Calculated properties

crystal, space group, case, method, remark, result, experimental value
vanadium sesquisulfide, R-3c, -, r²SCAN, -, length of lattice vector a 5.686 angstrom; cell length c 16.66 angstrom; density ρ 4.229 g/cm3; mean nearest-neighbour (NN) spacing 2.332 angstrom; minimum interatomic distance 2.332 angstrom, V2S3 (monoclinic): density = 4.7 g/cm³
AgInSe2, R-3m, "Sc substituting for Ag, 25% Sc", PBEsol, -, length of lattice vector a 3.967 angstrom; cell length c 19.51 angstrom; average nearest-neighbor distance at the 6-coordinate dopant site 2.723 angstrom; per-atom volume change ΔV/V0 2.344 %, -
Ti2Pd2GaBi, I-42d, "(110) face, d_slab = 8.6 Å", HSE06, -, calculated energy gap 0.35 eV, -
ordered Hf0.8Ti0.2S0.2Se1.8, Cm, "free-standing 2D crystal, 2L", HSEsol, -, ionisation energy 6.03 eV, -
ordered Mg0.625Zn0.375, C2/m, "Au-on-Zn substitution (AuZn) (next to 8 Mg and 4 Zn), 1 out of 12", PBEsol, -, energy of substitution -1.24 eV, -
Cu2MoCl6, R-3, -, r2SCAN+D3(BJ), -, net magnetization 0.22 μB/atom, -
MoTlOI4, C2, "free-standing 2D crystal, 3L", rVV10, not the ground state, net magnetization 0.14 μB/atom, -
KPbIrH6, P3m1, "neutral K vacancy (VK), 72-atom simulation cell", LAK, -, total magnetization of the cell 1 Bohr magnetons; maximum local spin moment 0.173 Bohr magnetons, -
RbCrC2O6, R-3, -, PBEsol, -, maximum local spin moment 2.523 Bohr magnetons, -
Ba4CaTe5, R-3m, "(11-20) surface, 7.2 Å film", PBEsol, -, E_surf 0.60 J/m^2, -
Sc2HfN2, R-3m, "neutral N vacancy (VN), 35-atom simulation cell", PBEsol, -, electronic density of states near the Fermi level (within about 0.4 eV) 0.612 states/eV per atom, -
VW2Ge3Si3, I4mm, "(110) surface, 4.6 Å film", MACE-MPA-0 (machine-learned potential), -, E_surf 1.36 J/m^2, -
YCu2Zn, Pnma, -, PBEsol, -, cell volume per atom 16.2 Å^3/atom, -
PbSnTe2, Pmma, "neutral antisite Pb on the Te sublattice (PbTe) (next to 4 Pb and 2 Sn), relative to the pure elements, supercell of 32 atoms", PET-OMat-S (machine-learned potential), -, ΔEf 1.69 eV, -
ZrSiP2, P1, "Te-on-P substitution (TeP) (next to 1 Si), 1 out of 14", BEEF-vdW, doubtful: it includes the strain energy of another functional's geometry, energy of substitution 1.78 eV, -
ScAl2GaO6, R3, "Sn-on-Al substitution (SnAl) (site 2 of 2), 1 out of 8", r²SCAN, -, energy of substitution 6.42 eV, -